Computed values

[PBEsol] CsNaLiF3 (I4mm): volume = 15.4 Å³ per atom
[r2SCAN+D3(BJ)+SOC] Cd1 Se1 Te1 Zn1 (P3m1, no. 156), biaxial ε∥ = -1.5%, (0001) plane: volume = 27.6 Å³ per atom
[HISS] In6 Ir1 (P4/mmm, no. 123), biaxial ε∥ = +3%, (110) plane: volume = 24.3 Å³ per atom
[PBEsol] ZrNi6Al (P4/mmm), +1.5% biaxial strain in the (110) plane: volume = 12.0 Å³ per atom